LiTl3Np2Se6 (lithium thallium neptunium selenide) [C2/m, no. 12] | r²SCAN+rVV10 | ΔEf: -1.2 eV atom⁻¹
V5Ge3 (vanadium germanide) [I4/mcm, no. 140] | PBE0 | ΔEf: -0.6 eV atom⁻¹; vs experiment: formation enthalpy = -331.8 kJ/mol (tetragonal, 298 K)
Ba6Ag2O (barium silver oxide) [Pc, no. 7] | r2SCAN | ΔEf: -0.7 eV atom⁻¹
Mn2ZnGa [Pmmn] | r2SCAN | ΔEf: -0.2 eV atom⁻¹
B19 TiPd [Pmma] | r²SCANh | ΔEf: -0.6 eV atom⁻¹
orthorhombic zinc monoantimonide [Pbca, no. 61] | vdW-DF-cx | ΔEf: 0.0 eV atom⁻¹; vs experiment: formation enthalpy = -3.6 kcal/mol (298 K)
VAu2 intermetallic [Cmcm, no. 63] | r²SCAN0 | ΔEf: -0.5 eV atom⁻¹
BaEr2ZnO5 (barium erbium zinc oxide) [Pnma, no. 62] | r²SCAN0 | ΔEf: -3.3 eV atom⁻¹
TlAgRhF6 (thallium silver rhodium fluoride) [P312, no. 149] | r2SCAN | ΔEf: -1.7 eV atom⁻¹
K2AmTeO6 [Fm-3m, no. 225] | r2SCAN | ΔEf: -2.0 eV atom⁻¹
Mn2FeSn3 [Cmmm] | r2SCAN | ΔEf: 0.0 eV atom⁻¹
Cs9GaO4 (cesium gallium oxide) [I4/mcm, no. 140] | r²SCAN+rVV10 | ΔEf: -1.2 eV atom⁻¹
Ba2GdPuO6 (barium gadolinium plutonium oxide) [Fm-3m, no. 225] | r2SCAN | ΔEf: -3.3 eV atom⁻¹
CsHgN (cesium mercury nitride) [C2/m, no. 12] | r²SCAN+rVV10 | ΔEf: -0.2 eV atom⁻¹
Ti2CS [P63/mmc, no. 194] | r²SCANh | ΔEf: -1.4 eV atom⁻¹
La7TcCl12 (lanthanum technetium chloride) [R-3, no. 148] | r²SCAN+rVV10 | ΔEf: -2.3 eV atom⁻¹
titanium mononitride (TiN) | r²SCANh | ΔEf: -1.9 eV atom⁻¹; vs experiment: formation enthalpy = -80.5 kcal/mol (face-centred cubic)
Ca2SnN (calcium tin nitride) [P21/m, no. 11] | r2SCAN | ΔEf: -0.8 eV atom⁻¹
MgCoMn3O8 (magnesium cobalt manganese oxide) [Cm, no. 8] | r²SCAN+U | ΔEf: -1.9 eV atom⁻¹
NiPd6Ag intermetallic [P4/mmm, no. 123] | r2SCAN | ΔEf: 0.0 eV atom⁻¹
NiPt5Bi intermetallic [P4/mmm, no. 123] | r2SCAN | ΔEf: -0.1 eV atom⁻¹
CeYCu2O2S2 [P4mm, no. 99] | r2SCAN | ΔEf: -2.2 eV atom⁻¹
Na2BiCl6 (sodium bismuth chloride) [C2/m, no. 12] | r²SCAN+rVV10 | ΔEf: -1.5 eV atom⁻¹
(O2)RhF5 [C2/m, no. 12] | r²SCAN+rVV10 | ΔEf: -1.1 eV atom⁻¹